* Pd4Ni2Si5Ge3 in Cm: r2SCAN average distance between Ge and its 6 nearest neighbours 2.568 angstrom, average distance between Si and its 6 nearest neighbours 2.491 angstrom
* ordered CoSi$_{0.5}$Ge$_{0.5}$ in Cm: r2SCAN average distance between Ge and its 6 nearest neighbours 2.380 angstrom, average distance between Si and its 6 nearest neighbours 2.362 angstrom
* CuNiZn2Ge in P2/m: r2SCAN average distance between Ge and its 6 nearest neighbours 2.398 angstrom
* Zr$_2$Fe$_8$SiGe$_3$ in Amm2: PBEsol average distance between Ge and its 6 nearest neighbours 2.363 angstrom
* ZrGe$_3$O$_8$ in P2: HSE06 average distance between Ge and its 6 nearest neighbours 1.909 angstrom, average distance between Zr and its 6 nearest neighbours 2.086 angstrom